Computed values

Q: What does PBEsol give for FeCoMn2 in Fm-3m?
A: The bulk modulus is 236 GPa.